{"formula": "tetragonal Sc₂TiAlO", "sg": "P4/mmm, No. 123", "xc": "r2SCAN", "E_f [eV per atom]": -1.46}
{"formula": "monoclinic ScAg₈In₂", "sg": "C2/m, No. 12", "xc": "r2SCAN", "E_f [eV per atom]": -0.08}
{"formula": "VCoSi", "sg": "P21/m", "xc": "r2SCAN", "E_f [eV per atom]": -0.52}
{"formula": "cubic LiRuIn₂", "sg": "Fm-3m, No. 225", "xc": "r2SCAN", "E_f [eV per atom]": -0.21}